{"compound": "hydrogen-passivated silicon (110) surface outside the reaction site", "system": "reaction I* + H* → HI(g) (recombinative desorption) at two bonded surface atoms (Ge-I and Ge-H), 1.25 nm² slab cell", "method": "transition-state theory on rev-vdW-DF2//r2SCAN+rVV10", "remark": "r2SCAN+rVV10 missed its lab check on barriers; the products lie above the transition state", "log10(k/s⁻¹) at 400 °C": 0.7, "log10(k/s⁻¹) at 600 °C": 3.6, "log10(k/s⁻¹) at 800 °C": 5.5, "log10(k/s⁻¹) at 1000 °C": 6.8}
{"compound": "clean silicon (001) 2×1 surface under an equibiaxial in-plane strain of −1.5%", "system": "reaction Si2H6(g) → SiH3* + SiH3* (dissociative adsorption; the two halves go to facing atoms of two dimer rows) at whichever two nearby dimer atoms give the lowest path (bare Si and bare Si), 2.29 nm² slab cell", "method": "transition-state theory on r2SCAN+rVV10", "remark": "this method missed its lab check on barriers; a state with two lone dangling bonds may have a lower, spin-polarized form", "base-10 logarithm of the rate constant (s⁻¹) at 800 °C, with the adsorbed state as the initial state": 9.9, "base-10 logarithm of the rate constant (s⁻¹) at 1000 °C, with the adsorbed state as the initial state": 10.3}
{"compound": "Ru(0001) surface, no adsorbates or surface termination groups", "system": "reaction Ru(dmbd)(CO)3 → Ru(dmbd)(CO)2* + CO* (dissociative adsorption; dmbd = 2,3-dimethylbutadiene), 1.01 nm² slab cell", "method": "transition-state theory on r2SCAN+rVV10", "remark": "this method missed its lab check on barriers; a lower path may exist", "base-10 logarithm of the rate constant (s⁻¹) at 100 °C, with the adsorbed state as the initial state": 11.5, "base-10 logarithm of the rate constant (s⁻¹) at 200 °C, with the adsorbed state as the initial state": 11.8, "base-10 logarithm of the rate constant (s⁻¹) at 300 °C, with the adsorbed state as the initial state": 12.0, "base-10 logarithm of the rate constant (s⁻¹) at 400 °C, with the adsorbed state as the initial state": 12.2}
{"compound": "OH-covered amorphous SiO2 (4.1 nm⁻²)", "system": "etch step (*O)3Si(OH) + H2O(g) + H2O(g) → (*O)2Si(OH)2 + *OH + H2O(g) (H2O breaking the Si-O back bond, with a second H2O as the proton's relay), Si site with initial Si–O bond lengths of 1.59, 1.61, 1.64 and 1.65 Å, cell area 1.45 nm²", "method": "transition-state theory on HSE06-D3(BJ)//r2SCAN+rVV10", "remark": "r2SCAN+rVV10 missed its lab check on barriers; a higher saddle may lie on the way; one patch of a glass that a learned potential made; one site of one small amorphous model; the surface is metastable, as it has a lower form", "base-10 logarithm of the forward rate constant in s⁻¹ at 25 °C, with the adsorbed state as the initial state": -12.2, "base-10 logarithm of the forward rate constant in s⁻¹ at 250 °C, with the adsorbed state as the initial state": -2.2, "base-10 logarithm of the forward rate constant in s⁻¹ at 600 °C, with the adsorbed state as the initial state": 3.1}
{"compound": "Ge(100)-(2×1) with one OH and one H per dimer, all OH on the same side of the dimer row", "system": "reaction O-H* + SiH3(NiPr2) → O-SiH3* + HNiPr2 (first ligand exchange), 1.28 nm² slab cell", "method": "transition-state theory on HSE06-D3(BJ)//r2SCAN+rVV10", "remark": "r2SCAN+rVV10 missed its lab check on barriers; a higher saddle may lie on the way", "base-10 logarithm of the rate constant (s⁻¹) at 100 °C, with the adsorbed state as the initial state": 4.8, "base-10 logarithm of the rate constant (s⁻¹) at 200 °C, with the adsorbed state as the initial state": 6.3, "base-10 logarithm of the rate constant (s⁻¹) at 300 °C, with the adsorbed state as the initial state": 7.3, "base-10 logarithm of the rate constant (s⁻¹) at 400 °C, with the adsorbed state as the initial state": 8.0}